1. FeHf2PdSb2 (I-42d): r2SCAN energy above hull 0.0 meV/atom, cohesive energy 5.06 eV/atom, density 10.71 g/cm³, formation energy with spin-orbit coupling -0.625 eV/atom
2. Cl4FO2U2 (Cmmm): r²SCAN+U sizes of spin moments (with spin-orbit coupling, U) 1.19 μB
3. Cs2PbPuSe4 (P2/m): r²SCAN+rVV10 electron mass (along b) 3.4 m_e, electron mass (along [10−1]) 7.1 m_e
4. LuPdZn (P-62m): r2SCAN reflectance (450 nm) 49 %, reflectance (550 nm) 57 %, reflectance (633 nm) 66 %, reflectance (650 nm) 66 %
5. Al2BaIr (R3m): r2SCAN mean Bader charge (Ba) 1.19 e, mean Bader charge (Ir) -4.16 e, mean Bader charge (Al) 1.48 e
6. Al6CuGa (P4/mmm): r2SCAN (remark: metallic, and in good metals electrons carry most of the heat) bulk over shear modulus 2.68, longitudinal sound speed 5.94 km/s, transverse sound speed 2.97 km/s, mean sound speed 3.33 km/s, Debye temperature 399 K, minimum lattice thermal conductivity 1.1 W/(m K)
7. La5Pt2Ag (I4/mcm): r2SCAN nearest neighbours (La–Pt) 3.05 Å, nearest neighbours (La–Ag) 3.46 Å
8. Ga3MgSc4 (R-3m): r2SCAN interband ε2 (0.5 eV) 16, interband ε2 (0.75 eV) 16, interband ε2 (1 eV) 16, interband ε2 (1.25 eV) 17, interband ε2 (1.5 eV) 30, interband ε2 (2 eV) 27
9. LiMg4V3O12 (I-42d): r2SCAN shear modulus 55.5 GPa, Young's modulus 144 GPa, Poisson ratio 0.29, density 3.37 g/cm³, hydrostatic bulk modulus 112 GPa, universal anisotropy index 0.21
10. BaCoO2 (P3121): r²SCAN+U bulk modulus 91 GPa
11. Hf4N2Zn (Cmcm): r2SCAN volume 14.9 Å³ per atom
12. AlKP (C2/m): r2SCAN field gradient Vzz (K) -0.79 ×10²¹ V/m², field gradient's asymmetry (K) 0.06, quadrupole coupling size (K) 1.15 MHz, highest NQR line (K) 0.574 MHz, field gradient Vzz (Al) -1.39 ×10²¹ V/m², field gradient's asymmetry (Al) 0.58
13. C16H13ClO3 (P-1): r²SCAN+rVV10 nearest neighbours (C–H) 1.08 Å, nearest neighbours (C–O) 1.23 Å, nearest neighbours (C–C) 1.38 Å, nearest neighbours (C–Cl) 1.74 Å
14. Na4O5U (I4/m): r²SCAN shifted to the HSE06 gap onset of direct absorption at 1 per μm 4.52 eV, computed onset above band gap 0.42 eV, onset of direct absorption at 10 per μm 4.99 eV, direct absorption at 589 nm 0.00 per μm, efficiency of an ideal solar cell 0.5 μm thick by direct absorption 0.0 %
15. AuMgMnPd (F-43m): r2SCAN net moment 0.00 μB per atom
16. AuLa2Rh3Sn4 (P-4m2): r2SCAN permittivity at 633 nm (ε1) -1.2, permittivity at 633 nm (ε2) 12